| crystal | system | functional | remark | result |
|---|---|---|---|---|
| C dangling bond (backed by three Si) near the interface of nitrided SiO2 on 4H-SiC(11-20) | site 0.8 Å into 4H-SiC from slab interface 1 | HSE06 | one site in one model; this method failed its lab check | thermodynamic charge-state transition energy (0/-1) measured from the valence band top of 4H-SiC 1.62 eV; 0/-1 defect level measured down from the conduction-band bottom of 4H-SiC 1.52 eV; (0/-1) charge transition level above the VBM of amorphous SiO2 4.15 eV; E_CBM(a-SiO2) − ε(0/-1) 3.32 eV |
| interstitial H near the interface of Al2O3 on 4H-SiC(0001) | 4.9 Å into the amorphous Al2O3 from interface 1, the Si face, (0001), of 4H-SiC against Al2O3, bonded to 1 O at charge +1, bonded to 2 Al at charge -1 | HISS | one site in one model; one charge is only metastable; the same calculation in HSE06 missed its lab check | thermodynamic charge-state transition energy (+1/0) measured from the valence band top of 4H-SiC 4.02 eV |